At the HSE06 level, Ba₂La₄SO₇ [R3m] (+3% biaxial strain in the (0001) plane) shows an atomic volume of 22.3 Å³/atom.

At the r2SCAN level, CaMgSi₂Ge [Pm] shows a highest zone-center phonon frequency of the computed cell of 399.2 cm⁻¹ and a CaMgSi₃–CaMgGe₃ mixing energy (Pmn21 endmembers as reference) of 11.85 meV atom⁻¹.

According to PBEsol, Ge2HfN4 [R3m] has a calculated Eg^dir of 1.040 eV.

According to LDA, Al₃GaPAsSb₂ [Amm2] has an atomic volume of 24.7 Å³/atom.

According to SG4, ScInS2 [R3m] has a Voigt–Reuss–Hill shear modulus of 30.50 GPa, a modulus of elasticity (Hill average) of 76.57 GPa, an elastic stiffness constant C11 of 92.27 GPa, an elastic stiffness constant C12 of 28.24 GPa, an elastic stiffness constant C13 of 27.87 GPa and an elastic stiffness constant C33 of 119.4 GPa.

At the LDA level, Ag₂CaSnS₄ [I4̄2m] shows a formation enthalpy of -0.76 eV atom⁻¹.

At the GW (G0W0@r²SCAN) level, Cs2AgScBr6 [Fm-3m] shows a calculated Eg^dir of 5.463 eV.

At the PBEsol level, Er₂In₂S [R3̄m] shows a formation enthalpy of -0.96 eV atom⁻¹.

At the HSE06 level, BeH₂ [I4̄2d] (-3.6% uniaxial strain along [100], other dimensions held) shows a calculated band gap of 5.73 eV.

According to PET-OMat-S (machine-learned potential), TaAu2Cu [P4/mmm] has a Voigt–Reuss–Hill shear modulus of 46.14 GPa, a modulus of elasticity (Hill average) of 125.9 GPa, an elastic stiffness constant C11 of 200.1 GPa, an elastic stiffness constant C12 of 124.7 GPa, an elastic stiffness constant C13 of 140.3 GPa and an elastic stiffness constant C33 of 176.0 GPa.

According to PET-MAD-S 1.6 (machine-learned potential), TaNbMo2C3 [R3m] has an elastic stiffness constant C44 of 103.8 GPa, a νH of 0.303, a longitudinal sound speed in the polycrystalline material of 6.340 km s⁻¹, a speed of sound (shear waves, polycrystal) of 3.372 km s⁻¹ and a θD from elastic constants of 492.9 K.

At the HSE06 level, KNaTa₂O₆ [Fm3̄m] (-3% biaxial strain in the (001) plane) shows a theoretical density of 7.279 g cm⁻³, an avg. NN distance rNN of 2.099 Å, a distance from tantalum to the closest atom in its first coordination shell of 1.923 Å, a maximum distance from Ta to its first-shell neighbors of 2.005 Å and a strain component in the direction normal to (001) of 1.128 %.